Computed values

[PBEsol] Rh5Pt (P4/mmm, tetragonal): average volume per atom = 13.8 A^3/atom
[PET-OMat-S (machine-learned potential)] Na2SiN2 (C2/m, monoclinic): average volume per atom = 16.0 A^3/atom
[PBEsol] LaSeF (P-6m2, hexagonal): average volume per atom = 20.6 A^3/atom
[rev-vdW-DF2] VGeSi (I4mm): average volume per atom = 14.0 A^3/atom
[r2SCAN] PdCu2Sn2 (P-6m2, hexagonal): average volume per atom = 18.0 A^3/atom
[r2SCAN] Zr3Cu2AuGa3Sn3 (P-1, triclinic): average volume per atom = 18.3 A^3/atom
[PET-OMat-S (machine-learned potential)] BaCaN4 (C2): average volume per atom = 16.1 A^3/atom
[PET-OMat-S (machine-learned potential)] BaIr2Cu (R3m, rhombohedral), biaxial ε_∥ = -3.6%, (0001) plane: average volume per atom = 22.0 A^3/atom
[rMS-RPBEl] AgAl3As2Se2 (P-4m2, tetragonal): average volume per atom = 24.4 A^3/atom
[GFN1-xTB (tight binding)] ordered PbSe0.2Te0.8 (C2/m, monoclinic), biaxial ε_∥ = +3%, (010) plane: average volume per atom = 30.2 A^3/atom
[HSE06] AlInGa4PAs5 (Pmm2, orthorhombic): average volume per atom = 23.4 A^3/atom
[PET-OMat-S (machine-learned potential)] Sr2PtAu (P4/mmm, tetragonal): average volume per atom = 26.8 A^3/atom